First-principles data

crystal; case; method; remark; minimum Ru–Ru interatomic distance [Å]; shortest d(Ru–Mo) [Å]; minimum Mo–Mo interatomic distance [Å]
Ru35Mo65 in amorphous form; melt-and-quench method; GGA-PBEsol; "not fully relaxed; a learned potential made the glass"; 2.42; 2.35; 2.42